Calculated properties

Q: What does r²SCAN give for Pt₅Cu [C2/m, monoclinic]?
A: The heat of formation is -0.08 eV atom⁻¹.

Q: What does GGA-PBEsol give for the (001) face of HfZr₅In₆ [Immm, orthorhombic] (film 19.8 angstroms in thickness)?
A: The density of states within about 0.2 eV of the Fermi energy is 0.756 states/eV per atom.

Q: What does HSE06+D3(BJ) give for a neutral Ti-on-Mo antisite in WTiMo2S8 [Imm2] (24-atom cell)?
A: The density of states within about 0.4 eV of the Fermi energy is 0.345 states/eV per atom.

Q: What does GGA-PBEsol give for BaSr₃Sb₂O [I4mm, tetragonal]?
A: The elastic stiffness coefficient c13 is 22.54 GPa, the elastic stiffness coefficient c33 is 60.18 GPa, the elastic stiffness coefficient c44 is 21.39 GPa, the Poisson's ratio νH in the Hill approximation is 0.236, the aggregate compressional wave velocity VP is 3.851 km s⁻¹ and the transverse wave speed cT in a polycrystalline solid is 2.263 km s⁻¹.

Q: What does r²SCAN give for the (111) face of Ca₆Sn₂O [Fm3̄m, cubic] (film 5.6 angstroms in thickness)?
A: The work function Φ is 3.25 eV.

Task: estimate the r²SCAN result for Ca2Cr2O5 [Cm] (remark: not the ground state).
Answer: largest atomic spin magnetic moment 2.504 μB

Task: estimate the HSE06 result for neutral Pt on the Se site (Pt_Se) in Ti₃PtSe₆ [R3̄, rhombohedral] (30-atom simulation cell, with respect to the elemental phases) (remark: doubtful: it includes the strain energy of another functional's geometry).
Answer: E_f 1.34 eV

Q: What does r²SCAN give for CrW₅Os₂S₈ [P1, triclinic]?
A: The density of states within about 0.4 eV of the Fermi energy is 0.401 states/eV per atom, the modulus of rigidity (Hill average) is 79.53 GPa, the VRH Young's modulus is 202.8 GPa, the alloy formation enthalpy from the P1̄ parent compounds W₃OsS₄ and Cr₃OsS₄ is 3.806 meV/atom, the Poisson's ratio νH in the Hill approximation is 0.275 and the aggregate compressional wave velocity VP is 4.919 km s⁻¹.

Task: estimate the HSE12+SOC result for Mo-site Cr (Cr_Mo) in a sheet of MoTe₂ (1 in every 12 substituted).
Answer: ionisation energy 5.15 eV

Task: estimate the GGA-PBEsol result for Ag₂CuAsO₄ [P1, triclinic].
Answer: bulk modulus K 79 GPa

Task: estimate the GGA-PBEsol result for the (101̄0) face of Ca₄In₃ [R3̄, rhombohedral] (film 8.3 angstroms in thickness).
Answer: density of states within about 0.2 eV of the Fermi energy 0.714 states/eV per atom

Task: estimate the r2SCAN+D3(BJ) result for Ba-site Lu (Lu_Ba) (site 3 of 3) in Ba₄Ta₂O₉ [P6₃/m, hexagonal] (1 in every 8 substituted).
Answer: computed width of the largest electronic gap close to EF 2.983 eV and computed energy gap between occupied and unoccupied states 0.921 eV

Task: estimate the GGA-PBEsol result for Al-site Pb (Pb_Al) (next to 5 Al, 4 Co and 1 Sc) in ScCo₄Al₈ [Immm, orthorhombic] (1 in every 16 substituted) (remark: doubtful: it relaxed to a cell whose proportions differ from the given one's by over 8%).
Answer: density of states within about 0.4 eV of the Fermi energy 0.694 states/eV per atom

Task: estimate the HSE06+D3 result for a sheet of SnWMoS₆ [Cm, monoclinic] (1 layer thick).
Answer: computed Eg^dir 1.168 eV

Task: estimate the r²SCAN result for a substitutional Fe impurity (Fe_B) (6-fold site) in α-B (1 in every 48 substituted) (remark: doubtful: the cell isn't fully relaxed).
Answer: substitution energy E_sub 3.81 eV

Task: estimate the LDA result for the (100) face of Mg₃Ge₂ [P4₃2₁2, tetragonal] (film 8.0 angstroms in thickness) (remark: doubtful: it includes the strain energy of another functional's geometry).
Answer: surface energy γ 0.74 J/m²

Task: estimate the r2SCAN+SOC result for the (100) face of PtPd₄Cu₄ [I4/mmm, tetragonal] (film 8.0 angstroms in thickness).
Answer: density of states within about 0.2 eV of the Fermi energy 1.011 states/eV per atom

Task: estimate the MS-PBEl result for the (100) face of Cu₃Al₅ [C2/m, monoclinic] (film 13.9 angstroms in thickness) (remark: doubtful).
Answer: density of states within about 0.2 eV of the Fermi energy 0.348 states/eV per atom

Task: estimate the GGA-PBEsol result for the (100) face of TiAuAl [I4mm, tetragonal] (film 8.8 angstroms in thickness).
Answer: surface energy γ 1.90 J/m²

Q: What does PBEsol+DMFT give for FeSb2O6 [P42/mnm]?
A: The largest long-lived d-shell local moment in the paramagnetic state is 3.835 μB and the instantaneous d-shell moment (maximum over sites) is 3.862 μB.

Q: What does r2SCAN+SOC give for Ru8PtRh3 [P1] (close pair)?
A: The density of states within about 0.4 eV of the Fermi energy is 0.968 states/eV per atom.

Task: estimate the r²SCAN result for the (001) face of MgCu₄P₂ [P4₂/mnm, tetragonal] (film 7.4 angstroms in thickness).
Answer: computed bandgap 0.00 eV

Q: What does GGA-PBEsol give for a neutral Ge-site vacancy (V_Ge) in GeSi₄ [I4₁/a, tetragonal] (40-atom supercell, Si-rich conditions) (remark: doubtful: the cells may differ in a second way, such as a distortion that only some of them made, so their differences needn't come from the stated change)?
A: The E_f is 3.73 eV.

Task: estimate the r²SCAN result for the (112̄0) face of Hf₂VCN₂ [P3m1, trigonal] (film 9.4 angstroms in thickness).
Answer: density of states within about 0.2 eV of the Fermi energy 0.365 states/eV per atom